Simulation summary

When Nb2C (P-3m1, trigonal) is calculated with DFT (PBE), the density of states within about 0.4 eV of the Fermi energy is 0.500 states/eV per atom.
We ran DFT (r2SCAN) on LiCu3 (I4/mmm, tetragonal) (remark: doubtful) and found that its density of states within about 0.4 eV of the Fermi energy is 0.307 states/eV per atom.
When a C_N center (next to 4 Hf and 2 Zr) in HfZr2N3 (I4/mmm, tetragonal) (6.67% C) is calculated with DFT (r2SCAN), the density of states within about 0.4 eV of the Fermi energy is 0.286 states/eV per atom.
We ran DFT (r2SCAN) on Fe substituting for Mo (3-fold site) in Hf2Mo2C3 (R3m) (1 in 8) and found that its density of states within about 0.4 eV of the Fermi energy is 0.386 states/eV per atom.
When PdTa2S4Te2 (Cm, monoclinic) is calculated with LAK, the density of states within about 0.4 eV of the Fermi energy is 0.220 states/eV per atom.
When Ag substituting for Ru in TiRu2Al (P4/mmm) (25% Ag) is calculated with DFT (r2SCAN), the density of states within about 0.4 eV of the Fermi energy is 0.342 states/eV per atom.
We ran DFT (r2SCAN) on rock salt EuO (remark: doubtful) and found that its density of states within about 0.4 eV of the Fermi energy is 0.637 states/eV per atom and its electron spin polarization in an energy window around EF is 81.30 %.
In experiments on Ag (Fm-3m), the plasma energy is 9 eV (approximate, Drude plasma energy). When Ag (Cmcm, orthorhombic) is calculated with DFT (PBE), the density of states within about 0.4 eV of the Fermi energy is 0.276 states/eV per atom, the directionally averaged bare plasma frequency is 8.918 eV and the direction-averaged ρλ is 8.605 10⁻¹⁶ Ω m².
We ran DFT (r2SCAN) on cubic SrTaO3 (remark: doubtful) and found that its density of states within about 0.4 eV of the Fermi energy is 0.248 states/eV per atom.
When a Mg_Cu center in stannite-type Cu2MnSnS4 (25% Mg) is calculated with revTPSS, the density of states within about 0.4 eV of the Fermi energy is 0.200 states/eV per atom, the electron spin polarization in an energy window around EF is -31.36 %, the total magnetization of the cell is 9.063 Bohr magnetons and the maximum atom-resolved spin moment is 4.128 Bohr magnetons.
When a Pt_Ag center in Zr2AgCuSi4 (P-4m2, tetragonal) (1 in 4) is calculated with revPBE, the density of states within about 0.4 eV of the Fermi energy is 0.390 states/eV per atom.
When Hf3VSe8 (C2/m, monoclinic) is calculated with r2SCAN+rVV10 (remark: doubtful), the density of states within about 0.4 eV of the Fermi energy is 0.420 states/eV per atom.
When PbGa2GeTe2 (C2/m) is calculated with rev-vdW-DF2, the density of states within about 0.4 eV of the Fermi energy is 0.131 states/eV per atom.
We ran optB88-vdW on Ag3In (Cmmm) (under +0.5% of biaxial strain in the (110) plane) and found that its density of states within about 0.4 eV of the Fermi energy is 0.294 states/eV per atom.
When W is calculated with DFT (PBE), the density of states within about 0.4 eV of the Fermi energy is 0.483 states/eV per atom.
We ran DFT (PBEsol) on Fe4Pt3Pd (Cmmm) and found that its density of states within about 0.4 eV of the Fermi energy is 0.752 states/eV per atom, its electron spin polarization in an energy window around EF is -49.33 % and its maximum atom-resolved spin moment is 2.965 Bohr magnetons.
When Co2Ag (P-3m1, trigonal) is calculated with DFT (r2SCAN), the density of states within about 0.4 eV of the Fermi energy is 0.716 states/eV per atom, the electron spin polarization in an energy window around EF is -64.96 % and the maximum atom-resolved spin moment is 2.040 Bohr magnetons.
When Re18SeN5 (P2, monoclinic) (middle pair) is calculated with DFT (PBEsol), the density of states within about 0.4 eV of the Fermi energy is 0.439 states/eV per atom.
We ran DFT (PBE) on ordered Cd0.5Zn0.5O (Pm, monoclinic) (remark: doubtful) and found that its density of states within about 0.4 eV of the Fermi energy is 0.029 states/eV per atom.
We ran PBE+D3(BJ) on a 2D slab of Sn2GeTe2Se4 and found that its density of states within about 0.4 eV of the Fermi energy is 0.325 states/eV per atom.
When AuLi3 (Fm-3m) is calculated with DFT (r2SCAN), the density of states within about 0.4 eV of the Fermi energy is 0.308 states/eV per atom.
We ran r2SCAN+D3(BJ) on a v_C (q = 0) center (site 6 of 7) in W5Mo2C7 (Cm, monoclinic) (42-atom cell) and found that its density of states within about 0.4 eV of the Fermi energy is 0.184 states/eV per atom.
When a P_O center in BaReO3 (Pm-3m, cubic) (1 in 24) is calculated with DFT (r2SCAN) (remark: doubtful), the density of states within about 0.4 eV of the Fermi energy is 0.535 states/eV per atom.
When As substituting for Ge (site 3 of 3) in Pd4GeSi (P-6) (1 in 6) is calculated with DFT (PBEsol), the density of states within about 0.4 eV of the Fermi energy is 0.224 states/eV per atom.
We ran DFT (PBE) on TiTa2Al9 (C2/m, monoclinic) and found that its density of states within about 0.4 eV of the Fermi energy is 0.267 states/eV per atom.
We ran DFT (PBE) on a neutral Sc vacancy in L12 ScPt3 (Pm-3m) (32-atom cell) and found that its density of states within about 0.4 eV of the Fermi energy is 0.740 states/eV per atom.
When an O_i (q = 0) center in C11b WSi2 (under +1% of biaxial strain in the (001) plane, 27-atom cell) is calculated with DFT (PBE), the density of states within about 0.4 eV of the Fermi energy is 0.196 states/eV per atom.
When Pt substituting for Au in purple plague (Al2Au) (Fm-3m) (1 in 8) is calculated with LDA (VWN), the density of states within about 0.4 eV of the Fermi energy is 0.318 states/eV per atom.
When a Se_S center (3-fold site) in Chevrel-phase Mo6SnS8 (6.25% Se) is calculated with DFT (PBEsol) (remark: doubtful), the density of states within about 0.4 eV of the Fermi energy is 0.471 states/eV per atom.
Measurements on Au (Fm-3m) find a plasma energy of 8.7 eV. We ran SCAN on Au and found that its density of states within about 0.4 eV of the Fermi energy is 0.296 states/eV per atom, its directionally averaged bare plasma frequency is 9.053 eV and its direction-averaged ρλ is 8.453 10⁻¹⁶ Ω m².
When SnSi3 (I-42d) is calculated with DFT (PBEsol), the density of states within about 0.4 eV of the Fermi energy is 0.385 states/eV per atom.
We ran PW91 on HfN (P63/mmc) (under -3% of biaxial strain in the (0001) plane) and found that its density of states within about 0.4 eV of the Fermi energy is 0.276 states/eV per atom.